Calculated properties

Crystal; Symmetry; Case; Theory; Remark; Result
La2Ga3Ge; No. 25; -; SOGGA11; -; formation energy per atom -0.8 eV atom⁻¹
Mn5NiSn2N2; No. 139; -; r2SCAN meta-GGA; -; cell volume per atom 13 Å³/atom
Sc2AgIn; No. 123; at 1 GPa; r2SCAN meta-GGA; -; cell volume per atom 21 Å³/atom
GaSbO4; No. 216; -; optB86b-vdW; -; conduction-band effective mass 0.28 m₀
Cd2GeTe4; I-4; -; HLE17; -; conduction-band effective mass 0.16 m₀
SrCaCd2; Fm-3m; -; r2SCAN meta-GGA; without LO-TO splitting; highest-frequency Γ mode without LO–TO splitting 151 1/cm
SrPbFeNbO6; No. 216; -; PET-OMat-S (machine-learned potential); not the ground state; cell volume per atom 13 Å³/atom
In7P4As2Sb; No. 160; -; r2SCAN meta-GGA; -; "lowest ω_opt(Γ) (< 0 if imaginary) 25.46 1/cm; lattice thermal conductivity at 300 K, averaged over x, y and z 13.95 W/(m·K); 300 K lattice thermal conductivity (LTC) transverse to the c axis 15.28 W/(m·K); c-axis κ_lat at 300 K 11.30 W/(m·K); isotopically pure lattice thermal conductivity κ_pure at 300 K, averaged over x, y and z 14.00 W/(m·K)"
Cu2HgGeSTe2Se; No. 8; -; r2SCAN meta-GGA; -; calculated band-gap energy 0.0 eV
CuNiSb; No. 216; -; MS2; -; cell volume per atom 16 Å³/atom
Ni2AuAg; No. 225; -; r2SCAN meta-GGA; -; net magnetization 0.2 μB per atom
In3Ga3Sb2P4; No. 8; -1.6% biaxial strain in the (001) plane; CHGNet 0.3.0+D3(BJ) (machine-learned potential); without LO-TO splitting; highest-frequency Γ mode without LO–TO splitting 287 1/cm
Ta2Nb7; No. 12; -; PET-MAD-S 1.6 (machine-learned potential); -; bulk elastic modulus 111 GPa
Na2MgH4; No. 139; -; PET-OMat-S+D3(BJ) (machine-learned potential); -; formation energy per atom -0.3 eV atom⁻¹
InAl2As3; No. 44; -; PBE0; -; calculated band-gap energy 2.5 eV
Sn3GeO8; Pmmm; -; r2SCAN meta-GGA; without LO-TO splitting; highest-frequency Γ mode without LO–TO splitting 824 1/cm